DFT results

Calculations on ZrTeS (P3m1) with r²SCAN+rVV10 yield a L* (CIELAB colour) of 69, a redness (a*) of 7, a b* of 19 and a CIELAB chroma C* of 20.
Calculations on BaAlGeF (P4/nmm) with r²SCAN yield a L* (CIELAB colour) of 65, a redness (a*) of 2, a b* of -13 and a CIELAB chroma C* of 14.
Calculations on CaLa2Si6 (P6/mmm) with r²SCAN yield a L* (CIELAB colour) of 81, a redness (a*) of 2, a b* of 8 and a CIELAB chroma C* of 9.
With r²SCAN, we obtain for CuNiCo4Se8 (F-43m) a L* (CIELAB colour) of 75, a redness (a*) of -1, a b* of 4 and a CIELAB chroma C* of 4.
With r²SCAN, we obtain for Sc5Al3C4 (P4/mbm) a L* (CIELAB colour) of 72, a redness (a*) of -2, a b* of 0.00 and a CIELAB chroma C* of 2.
Calculations on La3IrGa3Sn2 (P-62m) with r²SCAN yield a L* (CIELAB colour) of 76, a redness (a*) of 2, a b* of -2 and a CIELAB chroma C* of 3.
With r²SCAN, we obtain for Sc2TeS (R3m) a L* (CIELAB colour) of 67, a redness (a*) of 6, a b* of 8 and a CIELAB chroma C* of 11.
Calculations on Y3RhAg2 (P-3m1) with r²SCAN yield a L* (CIELAB colour) of 71, a redness (a*) of 5, a b* of 4 and a CIELAB chroma C* of 7.
Calculations on YScHf2As4 (P2/m) with r²SCAN yield a L* (CIELAB colour) of 66, a redness (a*) of -1, a b* of -5 and a CIELAB chroma C* of 5.
Calculations on YPd4Ag (F-43m) with r²SCAN yield a L* (CIELAB colour) of 80, a redness (a*) of 0.00, a b* of -2 and a CIELAB chroma C* of 2.
Calculations on Rh4Ir3Zn (C2/m) with r²SCAN yield a L* (CIELAB colour) of 90, a redness (a*) of 0.00, a b* of 3 and a CIELAB chroma C* of 3.
Calculations on Ga4Bi3As (R3m) with r²SCAN+rVV10 yield a L* (CIELAB colour) of 70, a redness (a*) of 1, a b* of 2 and a CIELAB chroma C* of 2.
With r²SCAN, we obtain for NpAs2 (P4/nmm) a L* (CIELAB colour) of 76, a redness (a*) of -3, a b* of 6 and a CIELAB chroma C* of 6.
With r²SCAN, we obtain for Sc6SiTe3S2 (C2/m) a L* (CIELAB colour) of 66, a redness (a*) of 3, a b* of 6 and a CIELAB chroma C* of 7.
With r²SCAN, we obtain for Ca2Au2Al (C2/c) a L* (CIELAB colour) of 87, a redness (a*) of 0.00, a b* of 2 and a CIELAB chroma C* of 2.
Calculations on NbNiCu (P6/mmm) with r²SCAN yield a L* (CIELAB colour) of 82, a redness (a*) of -1, a b* of -5 and a CIELAB chroma C* of 5.
With r²SCAN+rVV10, we obtain for 1T-CrS2 a L* (CIELAB colour) of 62, a redness (a*) of 2, a b* of -4 and a CIELAB chroma C* of 4.
Calculations on Sr2MgAu3Zn4 (P-4m2) with r²SCAN yield a L* (CIELAB colour) of 88, a redness (a*) of -1, a b* of 5 and a CIELAB chroma C* of 5.
Calculations on SrCu3Rh4O12 (Im-3) with r²SCAN+U yield a L* (CIELAB colour) of 66, a redness (a*) of -3, a b* of -2 and a CIELAB chroma C* of 4.
With r²SCAN, we obtain for ScZr2In (P4/mmm) a L* (CIELAB colour) of 80, a redness (a*) of 5, a b* of 6 and a CIELAB chroma C* of 8.
With r²SCAN+rVV10, we obtain for Pt3IrS8 (R-3m) a L* (CIELAB colour) of 68, a redness (a*) of -1, a b* of -4 and a CIELAB chroma C* of 4.
Calculations on YHfPd6 (P4/mmm) with r²SCAN yield a L* (CIELAB colour) of 81, a redness (a*) of -1, a b* of -4 and a CIELAB chroma C* of 4.
With r²SCAN, we obtain for Hf3PdPt2Zn2Al (Amm2) a L* (CIELAB colour) of 80, a redness (a*) of -3, a b* of 2 and a CIELAB chroma C* of 3.
Calculations on LiY6In5 (Cmmm) with r²SCAN yield a L* (CIELAB colour) of 80, a redness (a*) of -1, a b* of 2 and a CIELAB chroma C* of 2.
Calculations on SrIr (Cmcm) with r²SCAN yield a L* (CIELAB colour) of 68, a redness (a*) of -3, a b* of 1 and a CIELAB chroma C* of 3.
Calculations on CaYB12 (Fm-3m) with r²SCAN yield a L* (CIELAB colour) of 52, a redness (a*) of -7, a b* of -13 and a CIELAB chroma C* of 15.
Calculations on Sc3Ag2In3 (P-62m) with r²SCAN yield a L* (CIELAB colour) of 76, a redness (a*) of 3, a b* of 6 and a CIELAB chroma C* of 7.
Calculations on PuAm2O6 (P-3m1) with r²SCAN+U yield a L* (CIELAB colour) of 38, a redness (a*) of -3, a b* of -12 and a CIELAB chroma C* of 12.
Calculations on Zr4Bi3 (I-43d) with r²SCAN yield a L* (CIELAB colour) of 72, a redness (a*) of 1, a b* of 4 and a CIELAB chroma C* of 4.
With r²SCAN, we obtain for NdPd3S4 (Pm-3n) a L* (CIELAB colour) of 69, a redness (a*) of 4, a b* of 2 and a CIELAB chroma C* of 5.
Calculations on NbVNiPt (Pmmm) with r²SCAN yield a L* (CIELAB colour) of 82, a redness (a*) of 4, a b* of 6 and a CIELAB chroma C* of 7.
With r²SCAN, we obtain for Ta3Mn2Ru (P4/mmm) a L* (CIELAB colour) of 80, a redness (a*) of -1, a b* of -1 and a CIELAB chroma C* of 1.